Computed values

| crystal | system | theory | remark | result |
|---|---|---|---|---|
| complex between the products CoCl(CO)3 and CH3CHCH2 of the gas-phase Co(CH2CHCH2)(CO)3 + HCl protolysis | multiplicity = 1 | ωB97X-D3(BJ) | - | Co-C distance (bond that the reaction breaks) 2.11 Å; Co-C Mayer bond order (bond that the reaction breaks) 1.08; H-Cl distance (bond that the reaction breaks) 4.67 Å; H-Cl Mayer bond order (bond that the reaction breaks) 0.00; Co-Cl distance (bond that the reaction forms) 2.26 Å; Co-Cl Mayer bond order (bond that the reaction forms) 0.90 |
| homogeneous gas-phase silylation step Co(CH2CHCH2)(CO)3 + SiH2Cl2 → Co(SiHCl2)(CO)3 + CH3CHCH2 | - | ωB97X-D3(BJ) | - | Co-C distance (reacting bond in the first reactant) 1.99 Å; Co-C Mayer bond order (reacting bond in the first reactant) 1.93; Hirshfeld charge on the Co in the first reactant -0.02 e; H-Si distance (reacting bond in the second reactant) 1.47 Å; H-Si Mayer bond order (reacting bond in the second reactant) 0.94 |
| reactant complex of the gas-phase ligand exchange CoCp(CO)2 + AlH3 → CoH(CO)2 + AlH2Cp | multiplicity = 1 | ωB97X-D3(BJ) | - | Co-C distance (bond that the reaction breaks) 2.05 Å; Co-C Mayer bond order (bond that the reaction breaks) 2.34; Al-H distance (bond that the reaction breaks) 1.60 Å; Al-H Mayer bond order (bond that the reaction breaks) 0.92; Co-H distance (bond that the reaction forms) 3.30 Å; Co-H Mayer bond order (bond that the reaction forms) 0.03 |
| the transition state of the gas-phase protolysis CoCp(CO)2 + HI → CoI(CO)2 + CpH | triplet path | ωB97X-D3(BJ) | - | Co-C distance (breaking bond) 2.25 Å; Co-C Mayer bond order (breaking bond) 1.04; H-I distance (breaking bond) 1.71 Å; H-I Mayer bond order (breaking bond) 0.73; Co-I distance (forming bond) 2.75 Å; Co-I Mayer bond order (forming bond) 0.40 |
| transition state of the gas-phase reaction CoCp(CO)2 + SiH(NH2)3 → CoH(CO)2 + Si(NH2)3(cyclo[CHCHCHCHCH]) | triplet path; second reactant: a molecular model of a hydride on nitride; surface modeled: silicon nitride | ωB97X-D3(BJ) | another of the model's groups binds in the highest saddle, which may lie too low | Co-C distance (breaking bond) 2.34 Å; Co-C Mayer bond order (breaking bond) 0.55; Si-H distance (breaking bond) 1.57 Å; Si-H Mayer bond order (breaking bond) 0.68; Co-H distance (forming bond) 1.82 Å; Co-H Mayer bond order (forming bond) 0.27 |
| transition state of the gas-phase protolysis CoCp2 + HI → CoCpI + CpH | doublet path, step 1 of 2 | ωB97X-D3(BJ) | - | Co-C distance (bond that the reaction breaks) 2.07 Å; Co-C Mayer bond order (bond that the reaction breaks) 2.16; H-I distance (bond that the reaction breaks) 1.99 Å; H-I Mayer bond order (bond that the reaction breaks) 0.52; Co-I distance (bond that the reaction forms) 4.00 Å; Co-I Mayer bond order (bond that the reaction forms) 0.07 |
| gaseous Co(CO)(NO)(PH3)⁻ | doublet, anion of: carbonyl(nitrosyl)(phosphine)cobalt | ωB97X-D3(BJ) | - | Co-C distance 1.748 Å; Co-N distance 1.716 Å; Co-P distance 2.116 Å; C-Co-N angle 138 degrees; C-Co-P angle 98 degrees; N-Co-P angle 123 degrees |
| gaseous Co(CO)(NO)(OH2)⁺ | doublet, cation of: aqua(carbonyl)(nitrosyl)cobalt | ωB97X-D3(BJ) | - | Co-C distance 1.944 Å; Co-N distance 1.757 Å; Co-O distance (center to ligand) 2.042 Å; C-Co-N angle 123 degrees; C-Co-O angle 102 degrees; N-Co-O angle 135 degrees |